MgCdSnS3 [P3m1] | LDA+SOC (remark: doubtful: it includes the strain energy of another functional's geometry) | E_form: -0.86 eV/atom
Mg-Zn-Zr-Rh compound MgZnZr2Rh2 [No. 74] | r2SCAN meta-GGA | E_form: -0.54 eV/atom
BaPbI [R-3m] | SOGGA (remark: doubtful: it includes the strain energy of another functional's geometry) | E_form: -1.17 eV/atom
TaV2C3 (tantalum vanadium carbide) [No. 187] | AM05 (remark: doubtful: it includes the strain energy of another functional's geometry) | E_form: -0.12 eV/atom
Hf-Zn compound HfZn2 [No. 191] | DFT (PBEsol) | E_form: -0.25 eV/atom
CdHg4Se2STe2 [Cm] | optB88-vdW (remark: doubtful: it includes the strain energy of another functional's geometry) | E_form: -0.17 eV/atom
lithium aluminum disulfide [No. 194] | DFT (PBEsol) | E_form: -1.09 eV/atom
ordered CGe0.4Si0.6 [No. 44] | r2SCAN meta-GGA | E_form: 0.70 eV/atom